hydroxylated (-111) face of monoclinic-phase HfO2 bearing 2.3 terminal and 2.3 bridging OH groups per square nanometer, C atom (in C10H24N3W; bonded to N and 3 C; C-N 1.50 Å, C-C 1.53 to 1.54 Å) of the adsorbed product of the step O-H* + W(NtBu)2(NMe2)2 → O-W(NtBu)2(NMe2)* + HNMe2, θ = 0.76 nm⁻² by PBEsol ΔSCF on r²SCAN+rVV10 geometries (remark: its lab check passed, but had no case like this; the product may have lower forms) → C 1s binding energy (referenced to the vacuum level of the adsorbate-free surface, calibrated to one measured line) 290.66 eV